Q: What does DFT (r2SCAN) give for an O atom (bonded to 2 In and 1 Ga; 3.10 Å from the defect) at an O vacancy holding two H (charge +2; as one H on metal and a hydroxyl; the missing O was bonded to 1 In, 1 Ga and 1 Zn; nearest metals Ga at 1.7 Å, In at 2.3 Å, Zn at 2.4 Å, In at 3.3 Å and Zn at 3.4 Å) in a-InGaZnO (In:Ga:Zn = 2:1:2) (remark: not checked against measurements; a learned potential made the glass; without the cell's charged background, about 0.2 eV higher per unit of positive charge; with the core hole its sign may differ)?
A: The initial-state O 1s binding-energy shift (relative to its element's mean in the defect-free film) is 0.15 eV and the initial-state O 1s binding-energy shift (relative to the same atom without the defect) is 0.17 eV.

Task: estimate the DFT (r2SCAN) result for an O atom (bonded to 4 In; 3.86 Å from the defect) at interstitial H (charge -1; as a hydroxyl; nearest metals In at 2.5 Å, In at 2.5 Å, In at 2.6 Å, In at 2.8 Å and In at 3.2 Å) in amorphous indium-gallium oxide (3:1 In:Ga) (remark: not checked against measurements; a learned potential made the glass; metals trap two of the electrons, and in HSE06 such forms are almost never as stable as charge +1; includes a lasting rearrangement of the glass; without the cell's charged background, about 0.2 eV higher per unit of positive charge; with the core hole its sign may differ).
Answer: initial-state O 1s binding-energy shift (relative to its element's mean in the defect-free film) 0.37 eV and initial-state O 1s binding-energy shift (relative to the same atom without the defect) 0.71 eV

Task: estimate the DFT (r2SCAN) result for an O atom (neighbours Ga at 1.93 Å (which has 3 O), Ga at 1.97 Å (4 O), Zn at 2.10 Å (5 O), In at 2.27 Å (5 O); 2.87 Å from the defect) at an O vacancy (charge 0; the missing O was bonded to 2 Ga and 1 Zn; nearest metals Ga at 1.5 Å, Ga at 1.5 Å, Zn at 2.0 Å, Ga at 2.9 Å and Zn at 3.5 Å) in amorphous In-Ga-Zn oxide (In:Ga:Zn = 1:3:2) (remark: not checked against measurements; a learned potential made the glass; with the core hole its sign may differ).
Answer: initial-state O 1s binding-energy shift (relative to its element's mean in the defect-free film) 0.56 eV and initial-state O 1s binding-energy shift (relative to the same atom without the defect) -0.17 eV

Q: What does DFT (r2SCAN) give for an O atom (bonded to 3 Ga; 3.49 Å from the defect) at an O vacancy (charge 0; the missing O was bonded to 3 Ga; nearest metals Ga at 1.5 Å, Ga at 1.6 Å, Ga at 2.1 Å, Ga at 3.3 Å and Ga at 3.4 Å) in amorphous In-Ga oxide (In:Ga = 1:5) (remark: not checked against measurements; a learned potential made the glass; with the core hole its sign may differ)?
A: The initial-state O 1s binding-energy shift (relative to its element's mean in the defect-free film) is 0.18 eV and the initial-state O 1s binding-energy shift (relative to the same atom without the defect) is 0.07 eV.

Task: estimate the DFT (r2SCAN) result for an O atom (bonded to 3 Ga and 1 Zn; 2.55 Å from the defect) at an O vacancy with one H 2.9 Å away (charge -1; as H on metal; the missing O was bonded to 3 Ga; the metals nearest to the vacant site are Ga at 1.5 Å, Ga at 1.6 Å, Ga at 2.1 Å, Ga at 3.1 Å and Ga at 3.5 Å) in amorphous gallium-zinc oxide (5:1 Ga:Zn) (remark: not checked against measurements; a learned potential made the glass; metals trap two of the electrons; without the cell's charged background, about 0.2 eV higher per unit of positive charge; with the core hole its sign may differ).
Answer: initial-state O 1s binding-energy shift (relative to its element's mean in the defect-free film) -0.27 eV and initial-state O 1s binding-energy shift (relative to the same atom without the defect) -0.09 eV

Q: What does DFT (r2SCAN) give for an O atom (bonded to 2 Ga and 1 Zn; 3.59 Å from the defect) at interstitial H (charge -1; as a hydroxyl; nearest metals Zn at 2.4 Å, Ga at 2.5 Å, Ga at 2.6 Å, Zn at 2.7 Å and Ga at 3.0 Å) in amorphous gallium-zinc oxide (1:1 Ga:Zn) (remark: not checked against measurements; a learned potential made the glass; metals trap two of the electrons; includes a lasting rearrangement of the glass; without the cell's charged background, about 0.2 eV higher per unit of positive charge; with the core hole its sign may differ)?
A: The initial-state O 1s binding-energy shift (relative to its element's mean in the defect-free film) is -0.15 eV and the initial-state O 1s binding-energy shift (relative to the same atom without the defect) is 0.15 eV.

Task: estimate the DFT (r2SCAN) result for an O atom (bonded to 1 In, 1 Ga and 2 Zn; to 2 In, 1 Ga and 1 Zn without the defect; 3.15 Å from the defect) at interstitial H (charge -1; as a hydroxyl; nearest metals Zn at 2.4 Å, Zn at 2.5 Å, Ga at 2.9 Å, Ga at 3.2 Å and In at 3.3 Å) in a-InGaZnO (In:Ga:Zn = 3:1:2) (remark: not checked against measurements; a learned potential made the glass; it may ionize in a larger cell; metals trap two of the electrons, and in HSE06 such forms are almost never as stable as charge +1; includes a lasting rearrangement of the glass; without the cell's charged background, about 0.2 eV higher per unit of positive charge; with the core hole its sign may differ).
Answer: initial-state O 1s binding-energy shift (relative to its element's mean in the defect-free film) -0.52 eV and initial-state O 1s binding-energy shift (relative to the same atom without the defect) -0.07 eV

Q: What does DFT (r2SCAN) give for an O atom (bonded to 3 In; 3.32 Å from the defect) at an O vacancy (charge +2; the missing O was bonded to 2 In and 1 Zn; nearest metals Zn at 1.9 Å, In at 2.2 Å, In at 2.3 Å, In at 3.2 Å and In at 3.5 Å) in a-InGaZnO (In:Ga:Zn = 10:1:1) (remark: not checked against measurements; a learned potential made the glass; without the cell's charged background, about 0.2 eV higher per unit of positive charge; with the core hole its sign may differ)?
A: The initial-state O 1s binding-energy shift (relative to its element's mean in the defect-free film) is -0.10 eV and the initial-state O 1s binding-energy shift (relative to the same atom without the defect) is 0.14 eV.

Task: estimate the DFT (r2SCAN) result for an O atom (bonded to 3 In and 1 Ga; 3.63 Å from the defect) at interstitial H (charge -1; as a hydroxyl; nearest metals Ga at 2.4 Å, In at 2.7 Å, In at 2.8 Å, Ga at 2.8 Å and In at 3.0 Å) in amorphous indium-gallium oxide (2:1 In:Ga) (remark: not checked against measurements; a learned potential made the glass; it may ionize in a larger cell; metals trap two of the electrons, and in HSE06 such forms are almost never as stable as charge +1; without the cell's charged background, about 0.2 eV higher per unit of positive charge; with the core hole its sign may differ).
Answer: initial-state O 1s binding-energy shift (relative to its element's mean in the defect-free film) 0.07 eV and initial-state O 1s binding-energy shift (relative to the same atom without the defect) -0.11 eV

Q: What does DFT (r2SCAN) give for an O atom (bonded to 2 In and 2 Zn; 3.70 Å from the defect) at interstitial H (charge +1; as a hydroxyl; nearest metals Ga at 2.4 Å, Zn at 2.6 Å, In at 2.7 Å, Ga at 3.2 Å and Zn at 3.3 Å) in low-density a-InGaZnO4 model with ρ = 4.75 g·cm⁻³ (remark: not checked against measurements; a learned potential made the glass; includes a lasting rearrangement of the glass; without the cell's charged background, about 0.2 eV higher per unit of positive charge; with the core hole its sign may differ)?
A: The initial-state O 1s binding-energy shift (relative to its element's mean in the defect-free film) is 0.28 eV and the initial-state O 1s binding-energy shift (relative to the same atom without the defect) is -0.01 eV.

Q: What does DFT (r2SCAN) give for an O atom (bonded to 1 In and 2 Ga; 3.57 Å from the defect) at an O vacancy holding one H (charge -1; as H on metal; the missing O was bonded to 1 In, 1 Ga and 1 Zn; nearest metals In at 1.6 Å, Zn at 1.9 Å, Ga at 2.1 Å, Ga at 3.1 Å and Ga at 3.3 Å) in a-InGaZnO (In:Ga:Zn = 1:2:1) (remark: not checked against measurements; a learned potential made the glass; it may ionize in a larger cell; metals trap two of the electrons, and in HSE06 such forms are almost never as stable as charge +1; includes a lasting rearrangement of the glass; without the cell's charged background, about 0.2 eV higher per unit of positive charge; with the core hole its sign may differ)?
A: The initial-state O 1s binding-energy shift (relative to its element's mean in the defect-free film) is 0.08 eV and the initial-state O 1s binding-energy shift (relative to the same atom without the defect) is 0.08 eV.

Task: estimate the DFT (r2SCAN) result for an O atom (bonded to 3 In and 1 Zn; 3.97 Å from the defect) at interstitial H (charge -1; as a hydroxyl; nearest metals In at 2.4 Å, In at 2.5 Å, Zn at 2.6 Å, In at 2.7 Å and In at 2.8 Å) in amorphous indium-zinc oxide (2:1 In:Zn) (remark: not checked against measurements; a learned potential made the glass; it may ionize in a larger cell; metals trap two of the electrons, and in HSE06 such forms are almost never as stable as charge +1; includes a lasting rearrangement of the glass; without the cell's charged background, about 0.2 eV higher per unit of positive charge; with the core hole its sign may differ).
Answer: initial-state O 1s binding-energy shift (relative to its element's mean in the defect-free film) 0.08 eV and initial-state O 1s binding-energy shift (relative to the same atom without the defect) -0.18 eV

Q: What does DFT (r2SCAN) give for an O atom (bonded to 1 In, 1 Ga and 1 Zn; 3.28 Å from the defect) at an O vacancy holding one H (charge -1; as H on metal; the missing O was bonded to 1 In, 1 Ga and 2 Zn; nearest metals Ga at 1.7 Å, Zn at 1.9 Å, Zn at 1.9 Å, In at 2.6 Å and Ga at 3.2 Å) in a-InGaZnO (In:Ga:Zn = 4:2:3) (remark: not checked against measurements; a learned potential made the glass; metals trap two of the electrons, and in HSE06 such forms are almost never as stable as charge +1; without the cell's charged background, about 0.2 eV higher per unit of positive charge; with the core hole its sign may differ)?
A: The initial-state O 1s binding-energy shift (relative to its element's mean in the defect-free film) is -0.28 eV and the initial-state O 1s binding-energy shift (relative to the same atom without the defect) is 0.22 eV.

Q: What does DFT (r2SCAN) give for an O atom (bonded to 1 In and 3 Zn; 3.86 Å from the defect) at interstitial H (charge -1; as a hydroxyl; nearest metals Zn at 2.2 Å, Zn at 2.2 Å, Zn at 2.6 Å, In at 2.7 Å and In at 2.9 Å) in amorphous indium-zinc oxide (1:2 In:Zn) (remark: not checked against measurements; a learned potential made the glass; it may ionize in a larger cell; metals trap two of the electrons, and in HSE06 such forms are almost never as stable as charge +1; without the cell's charged background, about 0.2 eV higher per unit of positive charge; with the core hole its sign may differ)?
A: The initial-state O 1s binding-energy shift (relative to its element's mean in the defect-free film) is 0.29 eV and the initial-state O 1s binding-energy shift (relative to the same atom without the defect) is 0.41 eV.

Task: estimate the DFT (r2SCAN) result for an O atom (bonded to 1 Ga and 2 Zn; 3.81 Å from the defect) at an O vacancy holding one H (charge +1; as H on metal; the missing O was bonded to 2 Ga and 2 Zn; nearest metals Zn at 1.8 Å, Ga at 1.9 Å, Ga at 2.4 Å, Zn at 2.4 Å and Ga at 3.5 Å) in a-InGaZnO (In:Ga:Zn = 1:3:6) (remark: not checked against measurements; a learned potential made the glass; without the cell's charged background, about 0.2 eV higher per unit of positive charge; with the core hole its sign may differ).
Answer: initial-state O 1s binding-energy shift (relative to its element's mean in the defect-free film) -0.52 eV and initial-state O 1s binding-energy shift (relative to the same atom without the defect) 0.01 eV

Task: estimate the DFT (r2SCAN) result for an O atom (bonded to 1 In, 1 Ga and 2 Zn; to 1 In, 1 Ga and 1 Zn without the defect; 2.81 Å from the defect) at an O vacancy holding one H (charge -1; as H on metal; the missing O was bonded to 2 In, 1 Ga and 1 Zn; nearest metals In at 1.8 Å, In at 2.2 Å, Ga at 2.4 Å, Zn at 2.8 Å and Zn at 3.4 Å) in a-InGaZnO (In:Ga:Zn = 2:1:3) (remark: not checked against measurements; a learned potential made the glass; it may ionize in a larger cell; metals trap two of the electrons, and in HSE06 such forms are almost never as stable as charge +1; includes a lasting rearrangement of the glass; without the cell's charged background, about 0.2 eV higher per unit of positive charge; with the core hole its sign may differ).
Answer: initial-state O 1s binding-energy shift (relative to its element's mean in the defect-free film) -0.40 eV and initial-state O 1s binding-energy shift (relative to the same atom without the defect) -0.12 eV

Q: What does DFT (r2SCAN) give for an O atom (bonded to 4 Zn; 3.06 Å from the defect) at interstitial H (charge +1; as a hydroxyl; nearest metals Ga at 2.4 Å, Zn at 2.5 Å, Zn at 2.5 Å, Zn at 2.7 Å and Zn at 2.7 Å) in amorphous gallium-zinc oxide (1:2 Ga:Zn) (remark: not checked against measurements; a learned potential made the glass; includes a lasting rearrangement of the glass; without the cell's charged background, about 0.2 eV higher per unit of positive charge; with the core hole its sign may differ)?
A: The initial-state O 1s binding-energy shift (relative to its element's mean in the defect-free film) is -0.28 eV and the initial-state O 1s binding-energy shift (relative to the same atom without the defect) is -0.14 eV.

Task: estimate the DFT (r2SCAN) result for an O atom (bonded to 1 In and 3 Ga; to 1 In and 2 Ga without the defect; 3.28 Å from the defect) at an O vacancy holding two H (charge +2; as one H on metal and a hydroxyl; the missing O was bonded to 2 In and 1 Ga; nearest metals Ga at 1.9 Å, In at 2.3 Å, In at 2.4 Å, In at 3.4 Å and Ga at 3.5 Å) in amorphous indium-gallium oxide (1:2 In:Ga) (remark: not checked against measurements; a learned potential made the glass; includes a lasting rearrangement of the glass; without the cell's charged background, about 0.2 eV higher per unit of positive charge; with the core hole its sign may differ).
Answer: initial-state O 1s binding-energy shift (relative to its element's mean in the defect-free film) 0.04 eV and initial-state O 1s binding-energy shift (relative to the same atom without the defect) 0.09 eV

Task: estimate the DFT (r2SCAN) result for an O atom (bonded to 1 Ga and 2 Zn; 3.88 Å from the defect) at an O vacancy holding one H (charge -1; as H on metal; the missing O was bonded to 2 Ga and 1 Zn; nearest metals Ga at 1.8 Å, Ga at 1.9 Å, Ga at 3.1 Å, Ga at 3.1 Å and Zn at 3.3 Å) in amorphous gallium-zinc oxide (2:1 Ga:Zn) (remark: not checked against measurements; a learned potential made the glass; metals trap two of the electrons; without the cell's charged background, about 0.2 eV higher per unit of positive charge; with the core hole its sign may differ).
Answer: initial-state O 1s binding-energy shift (relative to its element's mean in the defect-free film) -0.35 eV and initial-state O 1s binding-energy shift (relative to the same atom without the defect) -0.11 eV

Q: What does DFT (r2SCAN) give for an O atom (bonded to 1 Ga and 2 Zn; 3.38 Å from the defect) at interstitial H (charge -1; as H on metal; nearest metals Zn at 1.6 Å, Zn at 1.7 Å, Zn at 2.5 Å, Zn at 3.0 Å and Ga at 3.0 Å) in amorphous gallium-zinc oxide (1:5 Ga:Zn) (remark: not checked against measurements; a learned potential made the glass; usually not the lowest form at this charge; includes a lasting rearrangement of the glass; without the cell's charged background, about 0.2 eV higher per unit of positive charge; with the core hole its sign may differ)?
A: The initial-state O 1s binding-energy shift (relative to its element's mean in the defect-free film) is -0.34 eV and the initial-state O 1s binding-energy shift (relative to the same atom without the defect) is -0.23 eV.

Task: estimate the DFT (r2SCAN) result for an O atom (bonded to 2 In and 2 Zn; 2.21 Å from the defect) at interstitial H (charge -1; as a hydroxyl; nearest metals Zn at 2.3 Å, In at 2.6 Å, In at 2.6 Å, Zn at 2.9 Å and In at 3.0 Å) in a-InGaZnO (In:Ga:Zn = 4:1:1) (remark: not checked against measurements; a learned potential made the glass; it may ionize in a larger cell; metals trap two of the electrons, and in HSE06 such forms are almost never as stable as charge +1; without the cell's charged background, about 0.2 eV higher per unit of positive charge; with the core hole its sign may differ).
Answer: initial-state O 1s binding-energy shift (relative to its element's mean in the defect-free film) -0.01 eV and initial-state O 1s binding-energy shift (relative to the same atom without the defect) 0.03 eV

Task: estimate the DFT (r2SCAN) result for an O atom (bonded to 1 In and 3 Zn; 2.98 Å from the defect) at an O vacancy (charge 0; the missing O was bonded to 2 In and 2 Zn; nearest metals Zn at 1.8 Å, In at 2.2 Å, In at 2.2 Å, Zn at 2.4 Å and Zn at 3.1 Å) in amorphous In-Zn oxide (In:Zn = 1:3) (remark: not checked against measurements; a learned potential made the glass; it may ionize in a larger cell; with the core hole its sign may differ).
Answer: initial-state O 1s binding-energy shift (relative to its element's mean in the defect-free film) 0.26 eV and initial-state O 1s binding-energy shift (relative to the same atom without the defect) -0.02 eV

Task: estimate the DFT (r2SCAN) result for an O atom (bonded to 2 In, 1 Ga and 1 Zn; 3.77 Å from the defect) at an O vacancy with one H 2.9 Å away (charge -1; as H on metal; the missing O was bonded to 1 In, 1 Ga and 2 Zn; the metals nearest to the vacant site are Ga at 1.7 Å, In at 1.9 Å, Zn at 2.2 Å, Zn at 2.3 Å and In at 3.6 Å) in a-InGaZnO (In:Ga:Zn = 3:2:1) (remark: not checked against measurements; a learned potential made the glass; it may ionize in a larger cell; metals trap two of the electrons, and in HSE06 such forms are almost never as stable as charge +1; without the cell's charged background, about 0.2 eV higher per unit of positive charge; with the core hole its sign may differ).
Answer: initial-state O 1s binding-energy shift (relative to its element's mean in the defect-free film) 0.52 eV and initial-state O 1s binding-energy shift (relative to the same atom without the defect) -0.03 eV

Q: What does DFT (r2SCAN) give for an O atom (bonded to 2 In, 1 Ga and 1 Zn; 3.29 Å from the defect) at an O vacancy holding one H (charge -1; as H on metal; the missing O was bonded to 3 In and 1 Ga; nearest metals Ga at 2.0 Å, In at 2.3 Å, In at 2.3 Å, In at 2.4 Å and Ga at 2.8 Å) in amorphous In-Ga-Zn oxide (In:Ga:Zn = 2:3:1) (remark: not checked against measurements; a learned potential made the glass; it may ionize in a larger cell; metals trap two of the electrons, and in HSE06 such forms are almost never as stable as charge +1; includes a lasting rearrangement of the glass; without the cell's charged background, about 0.2 eV higher per unit of positive charge; with the core hole its sign may differ)?
A: The initial-state O 1s binding-energy shift (relative to its element's mean in the defect-free film) is 0.20 eV and the initial-state O 1s binding-energy shift (relative to the same atom without the defect) is 0.04 eV.

Task: estimate the DFT (r2SCAN) result for an O atom (bonded to 2 In and 2 Zn; 3.58 Å from the defect) at interstitial H (charge -1; as a hydroxyl; nearest metals In at 2.5 Å, In at 2.5 Å, Zn at 2.5 Å, In at 2.6 Å and In at 2.7 Å) in a-InGaZnO (In:Ga:Zn = 5:1:3) (remark: not checked against measurements; a learned potential made the glass; it may ionize in a larger cell; metals trap two of the electrons, and in HSE06 such forms are almost never as stable as charge +1; includes a lasting rearrangement of the glass; without the cell's charged background, about 0.2 eV higher per unit of positive charge; with the core hole its sign may differ).
Answer: initial-state O 1s binding-energy shift (relative to its element's mean in the defect-free film) -0.26 eV and initial-state O 1s binding-energy shift (relative to the same atom without the defect) -0.21 eV

Q: What does DFT (r2SCAN) give for an O atom (bonded to 3 Ga and 1 Zn; to 3 Ga and 2 Zn without the defect; 3.64 Å from the defect) at an O vacancy holding one H (charge -1; as H on metal; the missing O was bonded to 1 In, 2 Ga and 1 Zn; nearest metals Ga at 1.7 Å, Zn at 2.1 Å, In at 2.3 Å, Ga at 2.6 Å and Ga at 3.4 Å) in amorphous In-Ga-Zn oxide (In:Ga:Zn = 1:4:1) (remark: not checked against measurements; a learned potential made the glass; metals trap two of the electrons, and in HSE06 such forms are almost never as stable as charge +1; includes a lasting rearrangement of the glass; without the cell's charged background, about 0.2 eV higher per unit of positive charge; with the core hole its sign may differ)?
A: The initial-state O 1s binding-energy shift (relative to its element's mean in the defect-free film) is -0.15 eV and the initial-state O 1s binding-energy shift (relative to the same atom without the defect) is 0.20 eV.

Q: What does DFT (r2SCAN) give for an O atom (bonded to 2 Ga and 1 Zn; 3.14 Å from the defect) at an O vacancy holding one H (charge -1; as H on metal; the missing O was bonded to 2 Ga and 1 Zn; nearest metals Ga at 1.5 Å, Ga at 1.7 Å, Zn at 2.1 Å, Zn at 3.2 Å and Zn at 3.4 Å) in amorphous In-Ga-Zn oxide (In:Ga:Zn = 1:1:2) (remark: not checked against measurements; a learned potential made the glass; metals trap two of the electrons, and in HSE06 such forms are almost never as stable as charge +1; without the cell's charged background, about 0.2 eV higher per unit of positive charge; with the core hole its sign may differ)?
A: The initial-state O 1s binding-energy shift (relative to its element's mean in the defect-free film) is 0.57 eV and the initial-state O 1s binding-energy shift (relative to the same atom without the defect) is 0.01 eV.

Q: What does DFT (r2SCAN) give for an O atom (bonded to 1 Ga and 2 Zn; to 1 Ga and 3 Zn without the defect; 2.70 Å from the defect) at an O vacancy holding one H (charge +1; as H on metal; the missing O was bonded to 2 Ga and 2 Zn; nearest metals Ga at 1.8 Å, Ga at 1.9 Å, Zn at 2.5 Å, Zn at 2.7 Å and Zn at 3.3 Å) in a-InGaZnO (In:Ga:Zn = 1:1:4) (remark: not checked against measurements; a learned potential made the glass; includes a lasting rearrangement of the glass; without the cell's charged background, about 0.2 eV higher per unit of positive charge; with the core hole its sign may differ)?
A: The initial-state O 1s binding-energy shift (relative to its element's mean in the defect-free film) is -0.04 eV and the initial-state O 1s binding-energy shift (relative to the same atom without the defect) is -0.02 eV.

Task: estimate the DFT (r2SCAN) result for an O atom (bonded to 1 In, 1 Ga and 1 Zn; to 1 In, 2 Ga and 1 Zn without the defect; 2.36 Å from the defect) at an O vacancy holding one H (charge -1; as H on metal; the missing O was bonded to 1 In and 2 Ga; nearest metals Ga at 1.9 Å, Ga at 2.0 Å, In at 2.3 Å, In at 3.0 Å and Zn at 3.5 Å) in a-InGaZnO (In:Ga:Zn = 2:1:1) (remark: not checked against measurements; a learned potential made the glass; it may ionize in a larger cell; metals trap two of the electrons, and in HSE06 such forms are almost never as stable as charge +1; without the cell's charged background, about 0.2 eV higher per unit of positive charge; with the core hole its sign may differ).
Answer: initial-state O 1s binding-energy shift (relative to its element's mean in the defect-free film) 0.25 eV and initial-state O 1s binding-energy shift (relative to the same atom without the defect) 0.11 eV

Task: estimate the DFT (r2SCAN) result for an O atom (neighbours In at 2.07 Å (which has 5 O), In at 2.10 Å (5 O), In at 2.12 Å (6 O), Zn at 2.19 Å (4 O)) in amorphous In-Zn oxide (In:Zn = 5:1) (defect-free, quenched sample 4) (remark: not checked against measurements; a learned potential made the glass).
Answer: initial-state O 1s binding-energy shift (relative to its element's mean in the defect-free film) 0.26 eV

Task: estimate the DFT (r2SCAN) result for an O atom (bonded to 3 Ga; 2.80 Å from the defect) at an O vacancy holding one H (charge -1; as H on metal; the missing O was bonded to 3 Ga; nearest metals Ga at 1.7 Å, Ga at 1.7 Å, Ga at 2.0 Å, Ga at 3.3 Å and Ga at 3.3 Å) in amorphous Ga2O3 (remark: not checked against measurements; a learned potential made the glass; metals trap two of the electrons; without the cell's charged background, about 0.2 eV higher per unit of positive charge; with the core hole its sign may differ).
Answer: initial-state O 1s binding-energy shift (relative to its element's mean in the defect-free film) -0.10 eV and initial-state O 1s binding-energy shift (relative to the same atom without the defect) -0.28 eV

Q: What does DFT (r2SCAN) give for an O atom (bonded to 2 In, 1 Ga and 1 Zn; 3.09 Å from the defect) at interstitial H (charge -1; as a hydroxyl; nearest metals Zn at 2.6 Å, In at 2.9 Å, In at 2.9 Å, Ga at 3.0 Å and In at 3.1 Å) in a-InGaZnO (In:Ga:Zn = 3:1:1) (remark: not checked against measurements; a learned potential made the glass; it may ionize in a larger cell; metals trap two of the electrons, and in HSE06 such forms are almost never as stable as charge +1; without the cell's charged background, about 0.2 eV higher per unit of positive charge; with the core hole its sign may differ)?
A: The initial-state O 1s binding-energy shift (relative to its element's mean in the defect-free film) is -0.08 eV and the initial-state O 1s binding-energy shift (relative to the same atom without the defect) is -0.41 eV.